Simulation summary

crystal  symmetry  case  theory  result
In2TiS5  P-1  -  r²SCAN+rVV10  calculated density 4.09 g cm⁻³; signed distance to the hull of all other phases (positive above) 74 meV/atom; energy of cohesion 4.18 eV per atom
CuO₃Sc  Pnma  -  r²SCAN+U  calculated density 5.30 g cm⁻³; signed distance to the hull of all other phases (positive above) 103 meV/atom
Ge₂MgTb₂  P4/mbm  -  r2SCAN  calculated density 7.21 g cm⁻³; signed distance to the hull of all other phases (positive above) -29 meV/atom; total density of states (TDOS) at EF 0.26 per eV per atom
As₂BeSi  Pmc2₁  -  r2SCAN  calculated density 4.10 g cm⁻³; signed distance to the hull of all other phases (positive above) 16 meV/atom; energy of cohesion 3.82 eV per atom
Lu₄O₉Sr₃  R32  -  r2SCAN  calculated density 7.50 g cm⁻³; signed distance to the hull of all other phases (positive above) 68 meV/atom; energy of cohesion 6.50 eV per atom
CrNbO₆Ti  P4̄2₁m  -  r²SCAN+U  calculated density 4.96 g cm⁻³; signed distance to the hull of all other phases (positive above) 4 meV/atom
BiSb₃SiTe₃  P3̄1m  spin-restricted  r²SCAN+rVV10  calculated density 6.02 g cm⁻³; energy of cohesion 3.02 eV per atom; total density of states (TDOS) at EF 0.006 per eV per atom
NbO₄Ti  I4̄m2  -  r2SCAN  calculated density 4.58 g cm⁻³; energy of cohesion 6.76 eV per atom; total density of states (TDOS) at EF 0.439 per eV per atom
Cu3Ga  Fm-3m  -  r2SCAN  calculated density 8.89 g cm⁻³; signed distance to the hull of all other phases (positive above) 20 meV/atom; energy of cohesion 3.72 eV per atom; total density of states (TDOS) at EF 0.26 per eV per atom
AsGaGe₂Si₂  P3m1  -  r2SCAN  calculated density 4.40 g cm⁻³; signed distance to the hull of all other phases (positive above) 30 meV/atom; energy of cohesion 3.92 eV per atom
As₄CaGa₂Si₂  R3̄m  -  r²SCAN+rVV10  calculated density 4.35 g cm⁻³; signed distance to the hull of all other phases (positive above) 116 meV/atom; energy of cohesion 3.78 eV per atom
F₃O₃Ta₂  R3̄m  -  r2SCAN  calculated density 6.24 g cm⁻³; signed distance to the hull of all other phases (positive above) 26 meV/atom; energy of cohesion 6.61 eV per atom; total density of states (TDOS) at EF 0.30 per eV per atom
BeAl9BO16  R3m  -  r2SCAN  calculated density 3.60 g cm⁻³; signed distance to the hull of all other phases (positive above) 83 meV/atom; energy of cohesion 6.40 eV per atom
AlBNP  R3m  -  r2SCAN  calculated density 2.99 g cm⁻³; signed distance to the hull of all other phases (positive above) 189 meV/atom; energy of cohesion 5.36 eV per atom
BaGa₂Li₂N₂O₂  P4₂/m  -  LDA  calculated density 5.49 g cm⁻³; signed distance to the hull of all other phases (positive above) 50 meV/atom
Mo2O  I41/amd  -  r2SCAN  calculated density 9.44 g cm⁻³; signed distance to the hull of all other phases (positive above) 522 meV/atom; energy of cohesion 5.23 eV per atom; total density of states (TDOS) at EF 0.62 per eV per atom